First-principles data

Calculations on Ba3Ti2SnO9 [Cmmm] (uniaxial strain ∥ [100]: +1.2%) with DFT (PBE) yield an energy difference ΔE with respect to the unstrained lattice of 1.486 meV per atom and a uniaxial normal stress (compression negative) of 2.928 GPa.

With DFT (PBEsol), we obtain for TaNbO5 [P2/m] (+2.4% equibiaxial strain in (001), other strain components zero) an energy difference ΔE with respect to the unstrained lattice of 2.353 meV per atom and an average of the two in-plane principal stresses (tension taken as positive) of 1.161 GPa.

With DFT (PBEsol), we obtain for α-B (uniaxial strain ∥ [1-100]: +0.75%) an energy difference ΔE with respect to the unstrained lattice of 0.357 meV per atom and a uniaxial normal stress (compression negative) of 3.278 GPa.

Calculations on B2 MgTl [Pm-3m] (-0.75% biaxial strain in the (001) plane) with PET-MAD-S 1.6 (machine-learned potential) yield an energy difference ΔE with respect to the unstrained lattice of 0.054 meV per atom and an average of the two in-plane principal stresses (tension taken as positive) of -0.066 GPa.